First-principles data

compound; space group; system; theory; remark; density of states at the Fermi level [states/(eV atom)]
Al₃Hf; I4/mmm; freestanding [100]-oriented nanowire, 1.05 nm in diameter,, D0₂₂ phase, 20 atoms per 1D unit cell, Al₁₅Hf₅; RPBE on rescaled r²SCAN geometries; partly reconstructed from the ideal cut; 0.677